Computed values

rev-vdW-DF2 run on bare Ru(0001) surface, band of the symmetric C-H stretch of CH3 bonded to three Ru (one mode per cell) at the reacting site after the step NMe2* → NMe* + CH3* (earlier: NMe2 is adsorbed alone), cell area 1.0 nm² (remark: the product may have lower forms) finished: mean bond length ⟨r⟩ of the stretching bonds = 1.126 angstrom
rev-vdW-DF2 run on amorphous SiO2 surface model (OH coverage = 4.1 nm⁻²), band of the Si-O stretch of OH bonded to Si (mixed with the motion of the slab's own bonds; 4 modes per cell) at the reacting site before the step O-H* + SiMe3(NC4H8) → O-SiMe2(NC4H8)* + CH4, cell area 1.5 nm² (remark: one small patch, and a learned potential made the glass) finished: mean bond length ⟨r⟩ of the stretching bonds = 1.631 angstrom